Calculated properties

r²SCAN+rVV10 predicts that Rb4PbBr6 [R-3c] has a calculated maximum gap around the Fermi energy of 4.309 eV and a calculated energy of the lowest unoccupied state relative to the highest occupied state of 4.309 eV.